First-principles data

Compound, Space group, Method, Field gradient Vzz (Rb) [×10²¹ V/m²], Field gradient's asymmetry (Rb), Quadrupole coupling size (Rb) [MHz], Highest NQR line (Rb) [MHz], Field gradient Vzz (Ca) [×10²¹ V/m²], Field gradient's asymmetry (Ca)
Rb2CaI2Br2, I4/mmm, r2SCAN+rVV10, -0.64, 0.00, 2.07, 1.04, 0.60, 0.00